Simulation summary

At the ωB97X-D3(BJ) level, gaseous Mo(C4H6)(CO)⁻ (doublet, anion of: (butadiene)(carbonyl)molybdenum) (remark: a ground state's spin is unsure) shows a Hirshfeld charge on Mo of 0.01 e, a Hirshfeld charge on the butadiene ligand of -0.59 e, a Hirshfeld (stockholder) charge of bound CO of -0.42 e, a Hirshfeld spin population on the Mo atom of 0.89, a Hirshfeld spin population on the butadiene ligand of 0.07 and a Hirshfeld ρ_s(CO ligand) of 0.04.

According to ωB97X-D3(BJ), gaseous Mo(allyl)2 (name: bis(allyl)molybdenum) (remark: a ground state's spin is unsure) has a Hirshfeld charge on Mo of 0.45 e, a Hirshfeld charge on each allyl ligand of -0.22 e, a Hirshfeld spin population on the Mo atom of 1.88 and a Hirshfeld spin population on each allyl ligand of 0.06.

At the ωB97X-D3(BJ) level, gaseous Mo(cod)(CO)4⁺ (doublet, cation of: tetracarbonyl(1,5-cyclooctadiene)molybdenum) shows a Hirshfeld charge on Mo of 0.37 e, a Hirshfeld charge on the 1,5-cyclooctadiene ligand of 0.34 e, a minimum Hirshfeld charge on a single CO ligand of 0.04 e, a max. signed Hirshfeld charge on one CO ligand of 0.11 e, a Hirshfeld spin population on the Mo atom of 0.71 and a Hirshfeld spin population on the 1,5-cyclooctadiene ligand of 0.05.

According to ωB97X-D3(BJ), gaseous MoSF2⁻ (quartet, anion of: difluorosulfidomolybdenum) has a Hirshfeld charge on Mo of 0.38 e, a Hirshfeld charge on S of -0.63 e, a Hirshfeld charge q(F) per atom of -0.37 e, a Hirshfeld spin population on the Mo atom of 2.69, a Hirshfeld spin population on the S atom of 0.16 and a per-atom F Hirshfeld spin population of 0.08.

According to ωB97X-D3(BJ), gaseous MoCp(OH)2 (name: (cyclopentadienyl)dihydroxomolybdenum) (remark: a ground state's spin is unsure) has a Hirshfeld charge on Mo of 0.52 e, a Hirshfeld (stockholder) charge of coordinated cyclopentadienyl of -0.07 e, an algebraically smallest sum of Hirshfeld atomic charges over one hydroxo ligand of -0.23 e, a maximum Hirshfeld charge among the hydroxo ligands of -0.22 e, a Hirshfeld spin population on the Mo atom of 0.78 and a Hirshfeld spin population on the Cp ligand of 0.10.

At the ωB97X-D3(BJ) level, gaseous MoCl(CO)2⁻ (triplet, anion of: dicarbonylchloromolybdenum) shows a Hirshfeld charge on Mo of 0.18 e, a Hirshfeld charge on Cl of -0.45 e, a Hirshfeld group charge per coordinated carbonyl of -0.37 e, a Hirshfeld spin population on the Mo atom of 1.83, a Hirshfeld spin population on the Cl atom of 0.02 and a spin population of each coordinated CO from Hirshfeld analysis of 0.08.

At the ωB97X-D3(BJ) level, gaseous Mo(EtCp)(NO)⁻ (quartet, anion of: (ethylcyclopentadienyl)(nitrosyl)molybdenum) shows a Hirshfeld charge on Mo of 0.13 e, a total Hirshfeld charge of the C2H5C5H4 fragment of -0.49 e, a Hirshfeld charge on the nitrosyl ligand of -0.64 e, a Hirshfeld spin population on the Mo atom of 2.85, a Hirshfeld spin population on the ethylcyclopentadienyl ligand of 0.35 and a Hirshfeld spin population on the nitrosyl ligand of -0.19.

According to ωB97X-D3(BJ), gaseous Mo(C4H6)(CO)4 (name: (butadiene)tetracarbonylmolybdenum) has a Hirshfeld charge on Mo of 0.26 e, a Hirshfeld charge on the butadiene ligand of -0.02 e, a minimum Hirshfeld charge on a single CO ligand of -0.08 e and a max. signed Hirshfeld charge on one CO ligand of -0.01 e.

According to ωB97X-D3(BJ), gaseous MoCl3⁻ (quintet, anion of: molybdenum trichloride) has a Hirshfeld charge on Mo of 0.29 e, a Hirshfeld q_min(Cl) of -0.44 e, a highest Hirshfeld charge on any Cl atom of -0.40 e, a Hirshfeld spin population on the Mo atom of 3.57, a lowest integrated spin density on a single Cl atom (Hirshfeld partitioning) of 0.14 and a maximum Hirshfeld N_α − N_β on one Cl atom of 0.15.

At the ωB97X-D3(BJ) level, gaseous MoCpCl(CO) (name: carbonylchloro(cyclopentadienyl)molybdenum) shows a Hirshfeld charge on Mo of 0.41 e, a Hirshfeld (stockholder) charge of coordinated cyclopentadienyl of 0.00 e, a Hirshfeld charge on Cl of -0.30 e, a Hirshfeld (stockholder) charge of bound CO of -0.11 e, a Hirshfeld spin population on the Mo atom of 1.54 and a Hirshfeld spin population on the Cp ligand of 0.17.

According to ωB97X-D3(BJ), gaseous Mo(NtBu)2(NH2)2⁺ (doublet, cation of: diamidobis(tert-butylimido)molybdenum) has a Hirshfeld charge on Mo of 0.86 e, a Hirshfeld charge on each tert-butylimido ligand of 0.11 e, a net Hirshfeld charge per NH₂ group of -0.04 e, a Hirshfeld spin population on the Mo atom of -0.23, a Hirshfeld spin population on each tert-butylimido ligand of 0.60 and an integrated Hirshfeld spin density on each amido ligand of 0.00.

At the ωB97X-D3(BJ) level, gaseous Mo(EtCp) (name: (ethylcyclopentadienyl)molybdenum) shows a Hirshfeld charge on Mo of 0.19 e, a total Hirshfeld charge of the C2H5C5H4 fragment of -0.19 e, a Hirshfeld spin population on the Mo atom of 4.60 and a Hirshfeld spin population on the ethylcyclopentadienyl ligand of 0.40.

According to ωB97X-D3(BJ), gaseous MoCpCl(CO)3⁺ (doublet, cation of: tricarbonylchloro(cyclopentadienyl)molybdenum) has a Hirshfeld charge on Mo of 0.46 e, a Hirshfeld (stockholder) charge of coordinated cyclopentadienyl of 0.35 e, a Hirshfeld charge on Cl of -0.20 e, a minimum Hirshfeld charge on a single CO ligand of 0.09 e, a max. signed Hirshfeld charge on one CO ligand of 0.15 e and a Hirshfeld spin population on the Mo atom of 0.64.

According to ωB97X-D3(BJ), gaseous MoF3Cl2⁻ (triplet, anion of: dichlorotrifluoromolybdenum) has a Hirshfeld charge on Mo of 0.66 e, a Hirshfeld q_min(F) of -0.39 e, a highest Hirshfeld charge on any F atom of -0.28 e, a Hirshfeld q_min(Cl) of -0.43 e, a highest Hirshfeld charge on any Cl atom of -0.28 e and a Hirshfeld spin population on the Mo atom of 1.64.

At the ωB97X-D3(BJ) level, gaseous MoH2F4⁻ (doublet, anion of: tetrafluorodihydridomolybdenum) shows a Hirshfeld charge on Mo of 0.64 e, a Hirshfeld charge q(H) per atom of -0.11 e, a Hirshfeld q_min(F) of -0.36 e, a highest Hirshfeld charge on any F atom of -0.35 e, a Hirshfeld spin population on the Mo atom of 0.85 and a per-atom H Hirshfeld spin population of 0.00.

At the ωB97X-D3(BJ) level, gaseous MoO2Me⁺ (singlet, cation of: methyldioxomolybdenum) shows a Hirshfeld charge on Mo of 1.29 e, a Hirshfeld charge q(O) per atom of -0.19 e and a charge on the methyl ligand from Hirshfeld population analysis of 0.08 e.

At the ωB97X-D3(BJ) level, gaseous MoCl5(SMe) (name: pentachloro(methanethiolato)molybdenum) shows a Hirshfeld charge on Mo of 0.60 e, a Hirshfeld q_min(Cl) of -0.20 e, a highest Hirshfeld charge on any Cl atom of -0.11 e and a Hirshfeld charge on the methanethiolato ligand of 0.18 e.

At the ωB97X-D3(BJ) level, gaseous MoO2MeCl (name: chloro(methyl)dioxomolybdenum) shows a Hirshfeld charge on Mo of 0.90 e, a Hirshfeld charge q(O) per atom of -0.32 e, a charge on the methyl ligand from Hirshfeld population analysis of -0.08 e and a Hirshfeld charge on Cl of -0.17 e.

According to ωB97X-D3(BJ), gaseous Mo(NMe2)2⁺ (quartet, cation of: bis(dimethylamido)molybdenum) has a Hirshfeld charge on Mo of 0.68 e, a Hirshfeld charge per dimethylamido ligand of 0.16 e, a Hirshfeld spin population on the Mo atom of 2.80 and a Hirshfeld spin population of each N(CH₃)₂ group of 0.10.

At the ωB97X-D3(BJ) level, gaseous Mo(tBu)F5 (name: (tert-butyl)pentafluoromolybdenum) shows a Hirshfeld charge on Mo of 1.02 e, a q_Hirshfeld(tBu) of 0.06 e, a Hirshfeld q_min(F) of -0.24 e and a highest Hirshfeld charge on any F atom of -0.19 e.

According to ωB97X-D3(BJ), gaseous Mo(NtBu)H2⁺ (doublet, cation of: (tert-butylimido)dihydridomolybdenum) has a Hirshfeld charge on Mo of 0.92 e, a net Hirshfeld charge on the t-butylimido ligand of 0.21 e, a net Hirshfeld charge on each monatomic H ligand of the central Mo of -0.06 e, a Hirshfeld spin population on the Mo atom of 1.08, a Hirshfeld spin population on the NtBu ligand of -0.11 and an unpaired spin population on each terminal H of the central Mo from Hirshfeld analysis of 0.01.

At the ωB97X-D3(BJ) level, gaseous MoO2Cl(NEt2)⁻ (doublet, anion of: chloro(diethylamido)dioxomolybdenum) shows a Hirshfeld charge on Mo of 0.70 e, a Hirshfeld charge q(O) per atom of -0.49 e, a Hirshfeld charge on Cl of -0.35 e, a sum of Hirshfeld atomic charges over the diethylamido ligand of -0.36 e, a Hirshfeld spin population on the Mo atom of 0.79 and a per-atom O Hirshfeld spin population of 0.03.

At the ωB97X-D3(BJ) level, gaseous MoF2Cl⁺ (triplet, cation of: chlorodifluoromolybdenum) shows a Hirshfeld charge on Mo of 1.16 e, a Hirshfeld charge q(F) per atom of -0.10 e, a Hirshfeld charge on Cl of 0.05 e, a Hirshfeld spin population on the Mo atom of 1.77, a per-atom F Hirshfeld spin population of 0.02 and a Hirshfeld spin population on the Cl atom of 0.20.

According to ωB97X-D3(BJ), gaseous MoO2Br⁻ (triplet, anion of: bromodioxomolybdenum) (remark: a ground state's spin is unsure) has a Hirshfeld charge on Mo of 0.47 e, a Hirshfeld charge q(O) per atom of -0.52 e, a Hirshfeld charge on Br of -0.42 e, a Hirshfeld spin population on the Mo atom of 1.79, a per-atom O Hirshfeld spin population of 0.05 and a Hirshfeld spin population on the Br atom of 0.10.

According to ωB97X-D3(BJ), gaseous Mo(tBu)Cl5⁺ (doublet, rearranged, cation of: (tert-butyl)pentachloromolybdenum) has a Hirshfeld charge on Mo of 0.69 e, a Hirshfeld q_min(Cl) of -0.01 e, a highest Hirshfeld charge on any Cl atom of 0.04 e, a Hirshfeld spin population on the Mo atom of 0.77, a lowest integrated spin density on a single Cl atom (Hirshfeld partitioning) of 0.01 and a maximum Hirshfeld N_α − N_β on one Cl atom of 0.09.

According to ωB97X-D3(BJ), gaseous MoEtCl4 (name: tetrachloro(ethyl)molybdenum) has a Hirshfeld charge on Mo of 0.65 e, a Hirshfeld charge of the ethyl ligand of 0.01 e, a Hirshfeld q_min(Cl) of -0.18 e, a highest Hirshfeld charge on any Cl atom of -0.13 e, a Hirshfeld spin population on the Mo atom of 0.81 and a net Hirshfeld spin population (α − β) on CH2CH3 of -0.02.

At the ωB97X-D3(BJ) level, gaseous MoCl4(OMe) (name: tetrachloro(methoxo)molybdenum) shows a Hirshfeld charge on Mo of 0.73 e, a Hirshfeld q_min(Cl) of -0.22 e, a highest Hirshfeld charge on any Cl atom of -0.15 e, a Hirshfeld charge of the OMe group of 0.02 e, a Hirshfeld spin population on the Mo atom of 0.79 and a lowest integrated spin density on a single Cl atom (Hirshfeld partitioning) of 0.05.

At the ωB97X-D3(BJ) level, gaseous MoCl3 (name: molybdenum trichloride) shows a Hirshfeld charge on Mo of 0.56 e, a Hirshfeld charge q(Cl) per atom of -0.19 e, a Hirshfeld spin population on the Mo atom of 2.69 and a per-atom Cl Hirshfeld spin population of 0.10.

According to ωB97X-D3(BJ), gaseous MoH2Cl4⁺ (doublet, in loosely held pieces, cation of: tetrachlorodihydridomolybdenum) has a Hirshfeld charge on Mo of 0.77 e, a Hirshfeld charge q(H) per atom of 0.01 e, a Hirshfeld charge q(Cl) per atom of 0.06 e, a Hirshfeld spin population on the Mo atom of 0.73, a per-atom H Hirshfeld spin population of 0.00 and a per-atom Cl Hirshfeld spin population of 0.06.

According to ωB97X-D3(BJ), gaseous Mo(OH)2⁻ (quartet, anion of: dihydroxomolybdenum) has a Hirshfeld charge on Mo of -0.24 e, a Hirshfeld q(OH) per ligand of -0.38 e, a Hirshfeld spin population on the Mo atom of 2.89 and a net Hirshfeld spin on each coordinated OH group of 0.05.

At the ωB97X-D3(BJ) level, gaseous MoO2ClBr⁻ (doublet, anion of: bromochlorodioxomolybdenum) shows a Hirshfeld charge on Mo of 0.62 e, a Hirshfeld charge q(O) per atom of -0.45 e, a Hirshfeld charge on Cl of -0.36 e, a Hirshfeld charge on Br of -0.36 e, a Hirshfeld spin population on the Mo atom of 0.79 and a per-atom O Hirshfeld spin population of 0.03.

According to ωB97X-D3(BJ), gaseous Mo(OH)⁺ (quintet, cation of: hydroxomolybdenum) has a Hirshfeld charge on Mo of 1.11 e, a Hirshfeld charge on the hydroxyl group of -0.11 e, a Hirshfeld spin population on the Mo atom of 3.82 and a spin population (Hirshfeld) of the hydroxido ligand of 0.18.